Simulation summary

## tetragonal ZnCa₂NSb (P4/mmm)
PET-MAD-S 1.6 (machine-learned potential) results
bulk modulus: 66 GPa

## triclinic Sn₃Mg₄GeN₈ (P1)
GGA-PBEsol results
bulk modulus: 133 GPa

## Y5C (R-3m)
rVV10 results
bulk modulus: 50 GPa

## hexagonal ordered In₀.₂₅Al₀.₇₅Se (P6₃mc)
HSE06+D3(BJ) results
bulk modulus: 36 GPa